First-principles data

DD-PBE0 on HSE06 geometries run on cubic diamond (C), Rh_C center, charge 0, spin 1/2, about C3v symmetry, nucleus: C with 3 C at 1.49 Å and 1 Rh at 1.83 Å, with the most spin finished: isotropic ¹³C hyperfine coupling constant = 44.8 MHz, b(¹³C) (where A∥ = a + 2b) = 41.5 MHz, site spin magnetisation (Voronoi-cell integration) = 0.324 electrons